Calculated properties

Task: estimate the GGA-PBEsol result for randomly placed B atoms on Al sites in NiAl in Pm-3m (6.1 per 100 lattice sites, or 12% of the Al sites) (remark: many defects may have changed form on relaxing).
Answer: shortest B–B distance 2.93 Å, minimum B–Al nearest-neighbor distance 2.38 Å, minimum B–Ni nearest-neighbor distance 1.90 Å, shortest Al–Al distance 2.63 Å, minimum Al–Ni nearest-neighbor distance 2.29 Å and shortest Ni–Ni distance 2.38 Å